DFT results

rhombohedral cesium enneachlorodithallate(III) (Cs₃Tl₂Cl₉) (R-3c, no. 167) | r²SCAN+rVV10 | VBM-referenced center of mass of the occupied Cl 3p partial DOS: -0.98 eV
tetragonal K₃TlCl₄ (I4/mmm, no. 139) | r²SCAN+rVV10 | VBM-referenced center of mass of the occupied Cl 3p partial DOS: -2.18 eV
monoclinic LaMnInS₃ (P2₁/m, no. 11) | r²SCAN+rVV10 | VBM-referenced center of mass of the occupied In 5s partial DOS: -3.01 eV | number of 5p electrons per indium atom in filled states: 1.1 | number of 3p electrons per sulfur atom in filled states: 4.8 | VBM-referenced center of mass of the occupied S 3p partial DOS: -2.78 eV
tetragonal KNa₂AsS₄ (I-42m, no. 121) | r²SCAN+rVV10 | VBM-referenced center of mass of the occupied S 3p partial DOS: -1.49 eV
monoclinic lanthanum sulfochloride (LaSCl) (P2₁/c, no. 14) | r²SCAN+rVV10 | VBM-referenced center of mass of the occupied Cl 3p partial DOS: -2.80 eV
monoclinic Bi₂Te₂S (P2₁/m, no. 11) | r²SCAN+rVV10 | VBM-referenced center of mass of the occupied Te 5p partial DOS: -1.98 eV | number of 3p electrons per sulfur atom in filled states: 4.6 | VBM-referenced center of mass of the occupied S 3p partial DOS: -2.70 eV
Ag2Cr2SiS6 (C2/m) | DFT (r2SCAN) | VBM-referenced center of mass of the occupied S 3p partial DOS: -3.01 eV
triclinic MoSe₆ICl₆ (P-1, no. 2) | r²SCAN+U+rVV10 | VBM-referenced center of mass of the occupied Cl 3p partial DOS: -2.64 eV